Computed values

When RbCrS2O8 (space group P-3) (calculated at 300 K) is calculated with r²SCAN+U, the median mean free path of heat-carrying phonons is 5.9 nm and the median relaxation time of heat-carrying phonons is 2.3 ps. We ran r2SCAN on Al3PdIr2 (space group P4/mmm) and found that its Ir-site V_zz is 10.0 ×10²¹ V/m², its quadrupole asymmetry parameter for iridium is 0.00, its Ir quadrupolar coupling constant C_Q (absolute value) is 198 MHz and its highest nuclear quadrupole resonance frequency of iridium is 99.1 MHz. When RhNiCo2 (space group Pmma) is calculated with r²SCAN + spin-orbit coupling, the Rh orbital moment for magnetization along the b axis is 0.073 Bohr magnetons and the Rh orbital moment for magnetization along the a axis is 0.072 Bohr magnetons. We ran r²SCAN + spin-orbit coupling on Cr2BiYO6 (space group R3) and found that its magnetocrystalline anisotropy constant is 0.13 MJ/m³ and its magneto-crystalline anisotropy energy E_MCA is 0.046 meV per magnetic atom. We ran r2SCAN on Ag2In2GeO6 (space group C2/m) and found that its r.m.s. amplitude of vibration of silver parallel to the a axis at 298 K is 0.161 angstrom, its RMS atomic displacement (Ag, b axis, 298 K) is 0.123 angstrom, its root mean square atomic displacement (Ag, ∥ c, 298 K) is 0.091 angstrom, its r.m.s. amplitude of vibration of indium parallel to the a axis at 298 K is 0.065 angstrom, its RMS atomic displacement (In, b axis, 298 K) is 0.065 angstrom and its root mean square atomic displacement (In, ∥ c, 298 K) is 0.108 angstrom. When the 197Au Mössbauer resonance in Cd5AuLi6 (space group Immm) is calculated with r2SCAN, the Au Mössbauer ΔE_Q is 0.15 mm/s. We ran r²SCAN + spin-orbit coupling on electrons in CaAl4Si2O10(OH)2 (space group Cc) and found that its thermoelectric power (TEP) at room temperature with doping of 1e+18 per cubic centimetre is -388 μV K⁻¹, its thermoelectric power (TEP) at room temperature with doping of 1e+19 per cubic centimetre is -199 μV K⁻¹ and its thermoelectric power (TEP) at room temperature with doping of 1e+20 per cubic centimetre is -60 μV K⁻¹. We ran GW (G₀W₀@r²SCAN) on tetragonal TaAgO3 and found that its theoretical minimum direct energy gap is 3.70 eV, its quasiparticle renormalization factor Z at the VBM is 0.75, its quasiparticle residue at the bottom of the conduction band is 0.80, its theoretical E_g^SOC is 3.53 eV and its theoretical direct gap E_g,dir with spin-orbit coupling included is 3.63 eV. We ran r2SCAN on Sr5Ge2P (space group I4/mcm) and found that its germanium 4s occupation number per atom is 1.6, its germanium 4s band centre (filled states only, valence band top at zero) is -7.69 eV, its germanium 4p occupation number per atom is 4.0, its germanium 4p band centre (filled states only, valence band top at zero) is -1.41 eV, its phosphorus 3p occupation number per atom is 4.9 and its phosphorus 3p band centre (filled states only, valence band top at zero) is -2.07 eV. We ran HSE06 + spin-orbit coupling on SnGeTe2 (space group Pnma) and found that its intrinsic Seebeck coefficient at room temperature with DOS scattering is -433 μV K⁻¹, its intrinsic Seebeck coefficient at 600 K with DOS scattering is -262 μV K⁻¹ and its intrinsic Seebeck coefficient at 900 K with DOS scattering is -205 μV K⁻¹. We ran r2SCAN on AuZnSb2 (space group Cm) and found that its T_lum (film thickness 10 nm) is 19 %. We ran r²SCAN with HSE06 band edges on an Al-on-Sn substitution in Sn7TiO16 (space group Immm) (4i site at (0, 0, 0.25), under the growth conditions most favorable for the defect) and found that its defect formation energy at mid-gap is 1.34 eV.